Simulation summary

With HSE06, we obtain for a Cu-for-Zn substitution in wurtzite ZnO (charge +1, spin 1, about C1 symmetry, nucleus: Zn with 4 O at 1.95 to 2.04 Å, 3.27 Å from the atom with the most spin) a quadrupole coupling eQVzz/h of ⁶⁷Zn of 12.1 MHz, a field-gradient asymmetry η of 0.24, a net spin on the atom (in its Voronoi cell) of 0.004 electrons, a net s spin on the atom (in its PAW sphere) of -0.002 electrons and a net d spin on the atom (in its PAW sphere) of 0.007 electrons.
Calculations on a Li-for-Zn substitution complexed with a H interstitial defect in monoclinic InGaZnO4 [P2/m, monoclinic] (Ga and Zn ordered in rows, charge +1, spin 1/2, about C1 symmetry, nucleus: Zn with 4 O at 1.93 to 1.98 Å, 2.53 Å from the atom with the most spin) with r²SCAN on HSE06 geometries yield a quadrupole coupling eQVzz/h of ⁶⁷Zn of -6.61 MHz and a net spin on the atom (in its Voronoi cell) of 0.020 electrons.